{"formula": "FeB-type HfSi(001) slab", "sg": "Pnma, No. 62", "case": "13.0 Å film", "xc": "WC", "N(E) within ~0.2 eV of E_F [states/eV per atom]": 0.598}
{"formula": "3R graphite (C)", "case": "2D sheet, 2 layers", "xc": "DFT (LDA)", "electron work function [eV]": 4.5, "expt.": "C (graphene): work function 4.5 eV (monolayer, neutral graphene)"}
{"formula": "Hf₂ZrS₆", "sg": "C2/m, No. 12", "xc": "optB88-vdW", "remark": "doubtful", "electron effective mass [m_e]": 0.58}
{"formula": "3R-WS₂", "case": "2D sheet, 1 layer", "xc": "PBE+D3(BJ)", "mean distance to the closest neighbouring atom [Å]": 2.411, "thickness between the outermost atoms [Å]": 3.152, "cell length a [Å]": 3.159}
{"formula": "Si₂Ge₅C", "sg": "P3m1, No. 156", "xc": "DFT-PBE", "N(E) within ~0.4 eV of E_F [states/eV per atom]": 0.110}
{"formula": "ordered Sc₀.₇₅In₀.₂₅N", "sg": "Fmmm, No. 69", "case": "O_N defect (site 2 of 3), 1 in 16", "xc": "DFT-PBEsol", "computed widest gap in the density of states around E_F [eV]": 0.744, "computed gap between the highest occupied and lowest unoccupied levels [eV]": 0.000}
{"formula": "ordered W₀.₅Mo₀.₅Ni₂", "sg": "C2/m, No. 12", "xc": "DFT-PBEsol", "shortest nearest-neighbor distance [Å]": 2.521}
{"formula": "2H ε-GaSe", "case": "2D sheet, 2 layers", "xc": "DFT (LDA)", "computed smallest valence-to-conduction band gap at the same k-point [eV]": 1.608, "expt.": "bulk GaSe (ε, P-6m2): smallest direct gap 2.13 eV (single crystal, 4.2 K, magneto-optical absorption)"}
{"formula": "Heusler MnNi₂Sb(110) slab", "sg": "Fm3̄m, No. 225", "case": "8.4 Å film", "xc": "DFT-PBEsol", "N(E) within ~0.2 eV of E_F [states/eV per atom]": 0.653, "spin polarisation near the Fermi level [%]": -9.53, "maximum spin magnetic moment on a single atom [μ_B]": 3.846}
{"formula": "ordered Cd₀.₂Hg₀.₈Te", "sg": "R3m, No. 160", "xc": "DFT-PBEsol", "lowest Γ-point phonon frequency excluding acoustic modes (imaginary reported as negative) [cm^-1]": 16.70}
{"formula": "Ti₂VC₃", "sg": "Immm, No. 71", "xc": "PET-MAD-S 1.6 (machine-learned potential)", "atomic volume [Å3/atom]": 10}
{"formula": "In3AlGa2P3As3", "sg": "Cm", "case": "(010) surface, 18.3 Å film", "xc": "r2SCAN+D3(BJ)", "computed smallest valence-to-conduction band gap at the same k-point [eV]": 1.281}